First-principles data

When Ni5Ge (space group Cmme) is calculated with PBEsol+DMFT at 600 K with a fixed double counting, the magnetic ions' share of the states at the poorer edge of the gap by DMFT, taken as 0 if there is no gap or a wide band sets it is 0.00 %.